First-principles data

| Crystal | System | Theory | Result |
|---|---|---|---|
| TS2 of Ge-O bond cleavage in the GeO2 model cluster Ge(OH)3-OGe(OH)3 under aqueous acid hydrolysis with H3O⁺ | 4 further explicit waters, etchant at 1 mol/L, associative path; at this point: H transfer | B3LYP-D4/C-PCM | Ge-O distance (bond to the leaving group) 1.926 Å; magnitude of the imaginary frequency 502 cm-1 |
| fifth transition state in the aqueous cleavage of the Ge-O bond of Ge(OH)F2-OSiH3 (a cluster model of SiGe's oxide) by H2O2 (keeping its O-O bond) | 3 further explicit waters, etchant at 1 mol/L, associative path; at this point: Ge-O breaks | B3LYP-D4/C-PCM | Ge-O distance (bond to the leaving group) 2.736 Å; magnitude of the imaginary frequency 70 cm-1 |
| intermediate for Ge-O bond breaking in Ge(OH)3-OGe(OH)3, a molecular cluster model of GeO2, under acid hydrolysis by H3O⁺ in water | no further explicit waters, etchant at 1 mol/L, associative path; at this point: adduct | B3LYP-D4/C-PCM | Ge-O distance (bond to the leaving group) 2.002 Å |
| the second transition state in the aqueous cleavage of the Ge-O bond of Ge(OH)3-OSiH3 (a cluster model of SiGe's oxide) by acid hydrolysis with H3O⁺ | 6 further explicit waters, etchant at 1 mol/L, associative path; at this point: 2 H transfers | B3LYP-D4/C-PCM | Ge-O distance (bond to the leaving group) 1.937 Å; magnitude of the imaginary frequency 618 cm-1 |
| the second intermediate in the aqueous cleavage of the Ge-O bond of GeF3-OSi(OH)3 (a cluster model of a silicate of Ge) by OH⁻ | 3 further explicit waters, etchant at 1 mol/L, associative path; at this point: adduct | B3LYP-D4/C-PCM | Ge-O distance (bond to the leaving group) 1.777 Å |